Calculated properties

With HSE06, we obtain for O(N) in ZnCa2SrN (space group Pmmm) (on 1 of 6 sublattice sites) a substitution energy of -4.08 eV.
Calculations on Si(Sn) in hexagonal SnMn3 (on 1 of 6 sublattice sites) with HSE06 (remark: doubtful: it includes the strain energy of another functional's geometry) yield a substitution energy of 0.53 eV.
With PET-OMat-S (machine-learned potential), we obtain for Fe(Si) in monoclinic Cu2SiS3 (on 1 of 6 sublattice sites) a substitution energy of 0.61 eV.
With PBEsol, we obtain for Ga(Si) (next to 3 Mo, 5 Si and 2 W) in ordered W0.75Mo0.25Ge0.5Si1.5 (space group C2/m) (on 1 of 18 sublattice sites) a substitution energy of 0.55 eV.
With r2SCAN, we obtain for Se(As) in B3As2Sb (space group I-4m2) (on 1 of 10 sublattice sites) (remark: doubtful) a substitution energy of 1.92 eV.
With PBEsol, we obtain for Ni(Ti) in Au4Ti (space group C2/m) (on 1 of 6 sublattice sites) a substitution energy of 1.94 eV.
With HSE06, we obtain for Cl substituting for Se (site 4 of 4) in BeZn3Se4 (space group R3m) (1 in 16) (remark: doubtful: it includes the strain energy of another functional's geometry) a substitution energy of 1.92 eV.
Calculations on Bi(Sn) (site 3 of 3) in Sn3NbS7Se (space group P3m1) (on 1 of 9 sublattice sites) with LDA (remark: doubtful: it includes the strain energy of another functional's geometry) yield a substitution energy of 1.35 eV.